Compound & Symmetry & Case & lab value & Theory & Work function [eV] \\
\hline
Hf2Zr2Os2PdPtSb4 & Pmm2 & (100) surface & - & r2SCAN & 4.03 \\
ReN$_3$ & #59 & (001) surface & - & r2SCAN & 6.49 \\
InPd$_5$As & #123 & (001) surface & - & r2SCAN & 5.17 \\
BeNi$_4$Si & #12 & (100) surface, no spin & - & r2SCAN & 4.91 \\
Pb$_5$Ca & #65 & (041) surface & - & r2SCAN & 3.71 \\
C49-titanium disilicide & - & (151) surface & TiSi2 (Fddd): work function 3.95 eV & r2SCAN+rVV10 & 4.42 \\
NbMgBa$_2$O$_6$ & #225 & (211) surface & - & r2SCAN & 5.80 \\
Be$_2$W & #139 & (101) surface & - & r2SCAN & 4.68 \\
CuV$_2$Ti & #129 & (001) surface & - & r2SCAN & 4.58 \\
Al$_3$Pt$_7$O$_6$ & #164 & (10-10) surface & - & r2SCAN & 5.25 \\
AlNb$_3$Ti$_2$ & #164 & (0001) surface & - & r2SCAN & 4.27 \\
Ir$_3$Ni & #221 & (221) surface & - & r2SCAN & 5.06 \\